metallic silver (No. 225), Nb_Ag at the (111) intrinsic stacking fault; r2SCAN meta-GGA; μ(Nb) at the nearest site to the fault plane: 1.59 μB; magnetic moment of Nb far from the fault: 1.46 μB
moly disilicide (No. 139), Nb$_\text{i}$ migration; r2SCAN meta-GGA; magnetic moment of the niobium atom in the minimum-energy configuration: 0 μB; defect-induced volume change upon relaxation, lowest-energy state: 30.6 Å3; d$_{min}$(Nb-Si) in the lowest-energy configuration: 2.49 Å; d$_{min}$(Nb-Mo) in the lowest-energy configuration: 3.22 Å